Simulation summary

Task: estimate the AM05 result for Ba2LaRuO6 (P-1) (remark: not the ground state).
Answer: theoretical highest occupied to lowest unoccupied eigenvalue gap 0.050 eV

Q: What does HSE06 hybrid DFT give for In2Al6SnSb7 (Imm2) (far pair)?
A: The theoretical highest occupied to lowest unoccupied eigenvalue gap is 0.000 eV.

Q: What does HSE06 hybrid DFT give for the Ti_V defect (4-fold site) in K3V5O14 (P31m) (substitution level 1/10) (remark: doubtful: the k-mesh, or the interpolation on it, may be too coarse)?
A: The theoretical highest occupied to lowest unoccupied eigenvalue gap is 0.520 eV.

Q: What does GGA-PBEsol give for the V_Te (q = 0) defect (next to 6 Ge) in ordered Sn0.25Ge0.75Se0.25Te0.75 (R3m) (cell size N_atoms = 32)?
A: The theoretical highest occupied to lowest unoccupied eigenvalue gap is 0.126 eV.